DFT results

rev-vdW-DF2 gives the dissociation of adsorbed CH3CH2I into adsorbed C2H5 and I on Ir(111) with 1.9 preadsorbed Cp ligands per nm² (1.61 nm² of surface per periodic cell) (remark: this method missed its lab check on clean surfaces' barriers; the layer has a lower arrangement that the search missed; further bonds break past the saddle) an activation barrier relative to the adsorbed reactant of 0.30 eV and a reverse barrier referenced to the products adsorbed separately of 1.63 eV.
ωB97M-V/C-PCM//B3LYP-D4 predicts that the aqueous oxidation of the Ge-H bond of GeH(SiH3)2-H (a cluster model of SiGe) by H2O2 with NH3 (3 further explicit waters, etchant at 1 mol/L, its parts already together, one-step oxidation) (remark: this method missed its lab check) has a Gibbs energy change ΔG for forming the prereaction complex from the separated reactants at 25 °C of 42.1 kJ mol⁻¹ and a relative Gibbs energy of the post-reaction complex (25 °C, separated reactants as zero) of -319.6 kJ mol⁻¹.
r2SCAN with HSE06 band edges predicts that a substitutional cobalt impurity in diamond-cubic Ge (space group Fd-3m) (remark: an unsure finite-size correction; unreliable, as a larger cell changes the relaxation energy greatly; this method missed its lab check on levels) has a Franck–Condon shift for electron capture at charge 0 of 0.15 eV.
HSE06 on r2SCAN+rVV10 geometries gives a 6-layer stack of WSe2 in AbA BcB CaC BcB CaC AbA stacking (sites lettered from the bottom, anions in capitals) (remark: not checked against measurements) a Γ-point valence band edge referenced to the upper vacuum level of -5.291 eV, a layer 1 character of the valence-band maximum (bottom layer = 1) of 2 %, a layer 2 character of the valence-band maximum (bottom layer = 1) of 11 %, a layer 3 character of the valence-band maximum (bottom layer = 1) of 27 %, a layer 4 character of the valence-band maximum (bottom layer = 1) of 30 % and a layer 5 character of the valence-band maximum (bottom layer = 1) of 24 %.
HSE06 ΔSCF gives an O atom (bonded to 3 Al at 1.77 to 2.09 Å; 0.4 Å into the amorphous Al2O3 from the interface) in a stack of amorphous Al2O3/amorphous In3GaZn2O8 heterostructure (remark: atoms' shifts narrowly missed their lab check; one small model of the interface) an O 1s core-electron binding energy shift (ΔCEBE), with the a-Al2O3 interior average set to zero of -0.02 eV.
HSE06 on r2SCAN geometries gives a Zn atom (bonded to 5 O; 3.63 Å from the defect) at interstitial H (charge -1; as H on metal; nearest metals Zn at 1.7 Å, Ga at 1.7 Å, Zn at 2.5 Å, Zn at 2.9 Å and Zn at 3.1 Å) in amorphous phase of In-Ga-Zn-O with 1:3:6 cation stoichiometry (remark: such values missed their lab check; a learned potential made the glass; usually not the lowest form at this charge) a C_Q(⁶⁷Zn) of -22.4 MHz.
LAK on r2SCAN geometries predicts that a Ga atom (bonded to 5 O; 2.13 Å from the defect) at an O vacancy (charge +2; the missing O was bonded to 3 Ga; nearest metals Ga at 1.6 Å, Ga at 2.1 Å, Ga at 2.7 Å, Ga at 2.7 Å and In at 3.2 Å) in amorphous InGaZnO4 (cooled at 3 K/ps) (remark: such values missed their lab check; a learned potential made the glass; includes a lasting rearrangement of the glass) has a ⁷¹Ga C_Q of -23.7 MHz.
r2SCAN+rVV10//rev-vdW-DF2 predicts that adsorbed CH3I on Si–Ti-terminated C54-TiSi2(131) (lattice constants ordered a < b < c) (remark: the same calculation in rev-vdW-DF2 missed its lab check on binding energies) has a harmonic Gibbs free energy of adsorption at 10 Pa and 200 °C of -0.01 eV, a harmonic Gibbs free energy of adsorption at 10 Pa and 300 °C of 0.21 eV and a harmonic Gibbs free energy of adsorption at 10 Pa and 400 °C of 0.43 eV.
HSE06 on r2SCAN+rVV10 geometries gives Pca2₁ Hf0.5Zr0.5O2 with 6.25% Sr on cation sites, compensated by vacancies on 3.12% of O sites (-2% biaxially strained (001) film, disorder represented by a single Hf15Zr15Sr2O62 SQS, concerted polarization flip via Pbcm as the oxygens pass between cations from one side of their plane to the other) a theoretical bandgap energy (at the transition state) of 4.89 eV.
r2SCAN-D4//ωB97X-D3(BJ) predicts that the gas-phase oxidative addition Rh(EtCp) + PH3 → RhH(EtCp)(PH2) (remark: the same calculation in ωB97M-V missed its lab check on transition metals' reaction enthalpies) has a reaction enthalpy ΔHr (298 K) of -239.2 kJ mol⁻¹.
r2SCAN on PBEsol geometries gives random substitution of aluminum by tin in NiAl (space group Pm-3m) (24% of Al sites, equivalent to 11.8 per 100 total lattice sites) an approximate Ni share of the projected DOS at the Fermi level of 85 %, an approximate Al share of the projected DOS at the Fermi level of 7 % and an approximate Sn share of the projected DOS at the Fermi level of 8 %.
r²SCAN gives an O atom (bonded to 2 Ga and 1 Zn; 2.69 Å from the defect) at an O vacancy holding one H (charge +1; as H on metal; the missing O was bonded to 3 Ga; nearest metals Ga at 1.9 Å, Ga at 2.4 Å, Ga at 2.8 Å, Zn at 2.9 Å and Zn at 3.4 Å) in amorphous Ga-Zn-O with Ga:Zn = 1:1 (remark: not checked against measurements; a learned potential made the glass; without the cell's charged background, about 0.2 eV higher per unit of positive charge; with the core hole its sign may differ) an initial-state chemical shift of the O 1s binding energy from its mean in the defect-free film of 0.28 eV and an initial-state oxygen 1s core-electron binding energy minus that of the same atom without the defect of 0.42 eV.
HSE06-D3(BJ)//r2SCAN+rVV10 predicts that the reaction OH* + N2H4 → NHNH2* + H2O (surface group's replacement) on hydroxylated beta-Ga2O3 (010) surface with 5.8 terminal and 5.8 bridging OH groups per square nanometre (cell cross-section 1.37 nm² parallel to the surface) (remark: not checked against measurements; the barrier may be largely the molecule's release from another site; the path ends above the lowest product, and the step's own rise may be far lower) has an energetic span of the reaction path, desorption included (largest rise from any state to a later one) of 2.04 eV.
HSE06 predicts that a complex of hydrogen in an interstitial position and an oxygen vacancy in theta-Al2O3 (charge 0, spin 1/2, on the O site with 3 Al at a mean 1.79 Å, about Cs symmetry, nucleus: O with 3 Al at 1.76 to 1.86 Å, 1.76 Å from the atom with the most spin, mean of 2 alike) (remark: this charge is never the stable one) has an a_iso(¹⁷O) of -47.7 MHz, a ¹⁷O anisotropic hfi parameter (A∥ − a)/2 of -5.33 MHz, a ¹⁷O quadrupole coupling constant of 2.71 MHz, an EFG asymmetry parameter η of 0.16, an integrated spin magnetization in the atom's Voronoi volume of 0.040 electrons and a local s-channel spin population (PAW-sphere projection) of 0.005 electrons.
rev-vdW-DF2 gives the step (CH3)2NNH2* → N(CH3)2* + NH2* on the (111) surface of rhodium precovered with 1.9 (Cp) per nm² (1.57 nm² of surface per periodic cell) (remark: this method missed its lab check on clean surfaces' barriers; any barrier to entering the layer is left out) an ETS − E(gas-phase reactant) of -0.95 eV.
LAK on r2SCAN geometries predicts that a Zn atom (bonded to 4 O and 1 H; to 4 O without the defect; 2.16 Å from the defect) at interstitial H (charge -1; as H on metal; nearest metals Zn at 1.6 Å, Zn at 1.8 Å, Zn at 2.2 Å, Zn at 3.3 Å and Zn at 3.3 Å) in amorphous In-Zn-O with In:Zn = 1:5 (remark: such values missed their lab check; a learned potential made the glass; usually not the lowest form at this charge; includes a lasting rearrangement of the glass) has a C_Q(⁶⁷Zn) of 23.9 MHz.